Simulation summary

When NiCu8Zn3 (Pm) is calculated with r2SCAN meta-GGA, the per-atom electron population of the occupied Ni(3d) states is 9.0, the occupied Ni 3d band centre relative to EF is -1.64 eV, the per-atom electron population of the occupied Cu(3d) states is 9.8, the occupied Cu 3d band centre relative to EF is -3.16 eV, the per-atom electron population of the occupied Zn(3d) states is 10 and the occupied Zn 3d band centre relative to EF is -7.80 eV.
When BaGeO3 (P-1) is calculated with r2SCAN meta-GGA, the per-atom electron population of the occupied Ba(5p) states is 5.9, the barycentre of the filled part of the Ba 5p band referenced to the valence band edge Ev is -9.94 eV, the per-atom electron population of the occupied Ge(4s) states is 0.5, the barycentre of the filled part of the Ge 4s band referenced to the valence band edge Ev is -6.54 eV, the per-atom electron population of the occupied Ge(4p) states is 1.0 and the barycentre of the filled part of the Ge 4p band referenced to the valence band edge Ev is -3.44 eV.